Calculated properties

Os [P6_3/mmc], vacancy-trapped oxygen, O next to 3 Os, including the vacancy's formation, O taken from H2O with release of H2; RPBE on rescaled r²SCAN geometries (remark: not checked against measurements); energy of solution ΔE_sol (ZPE not included): 4.94 eV; zero-point-corrected dissolution energy (zero-point term from r²SCAN): 4.74 eV
RuAl [Pm-3m], Cl bound to the Al vacancy, Cl next to 8 Ru and 6 Al, including the vacancy's formation, Cl taken from Cl2 gas, removed Al referred to the pure element; r2SCAN (remark: not checked against measurements); energy of solution ΔE_sol (ZPE not included): 4.33 eV; ZPE-corrected solution energy: 4.34 eV